First-principles data

Formula & Symmetry & Method & Remark & Highest phonon wavenumber at q = 0 (without LO–TO splitting) [cm-1] \\
\hline
V6GaN & R-3, rhombohedral & MACE-MPA-0 (machine-learned potential) & without LO-TO splitting & 458 \\